BiMnWO6 (Cc), at 300 kelvin by r2SCAN+U -> ω at 50% κph accumulation 48 cm^-1, ω at 90% κph accumulation 251 cm^-1
low-temperature GeS2 (Fdd2), at 600 kelvin by r2SCAN+rVV10 -> ω at 50% κph accumulation 37 cm^-1, ω at 90% κph accumulation 204 cm^-1
YS2 (C2/m), at 300 kelvin by r²SCAN -> ω at 50% κph accumulation 70 cm^-1, ω at 90% κph accumulation 155 cm^-1
BaNb2O6 (C2221), at 300 K by r²SCAN -> ω at 50% κph accumulation 52 cm^-1, ω at 90% κph accumulation 285 cm^-1
Ca5CoO6 (C2/m), at 300 K by r2SCAN+U -> ω at 50% κph accumulation 67 cm^-1, ω at 90% κph accumulation 325 cm^-1
Sr3CaMnO6 (R-3c), at 300 K by r2SCAN+U -> ω at 50% κph accumulation 74 cm^-1, ω at 90% κph accumulation 241 cm^-1
DySBr (Pmmn), at 300 kelvin by r2SCAN+rVV10 -> ω at 50% κph accumulation 47 cm^-1, ω at 90% κph accumulation 179 cm^-1
SrGeSeO6 (P312), at 300 kelvin by r²SCAN -> ω at 50% κph accumulation 85 cm^-1, ω at 90% κph accumulation 228 cm^-1
TbPtSb (F-43m), at 300 kelvin by r²SCAN -> ω at 50% κph accumulation 52 cm^-1, ω at 90% κph accumulation 141 cm^-1
VSe4 (C2/c), at 600 kelvin by r2SCAN+rVV10 -> ω at 50% κph accumulation 33 cm^-1, ω at 90% κph accumulation 78 cm^-1
MgZnTe2 (I-42d), at 300 K by r2SCAN+rVV10 -> ω at 50% κph accumulation 28 cm^-1, ω at 90% κph accumulation 65 cm^-1
BiScSe3 (P2_1/m), at 600 kelvin by r2SCAN+rVV10 -> ω at 50% κph accumulation 27 cm^-1, ω at 90% κph accumulation 113 cm^-1